Computed values

compound	symmetry	case	theory	result
delta3-MoN	-	+3.6% uniaxial deformation along [0001], cell otherwise fixed	PBEsol	average nearest-neighbor distance ⟨dNN⟩ 2.153 angstrom; shortest bond length from N to its first coordination sphere 2.131 angstrom; distance from N to its farthest first-shell neighbor 2.261 angstrom
Ru2Si	Pnma	-	PBEsol	ΔHf -0.4 eV/atom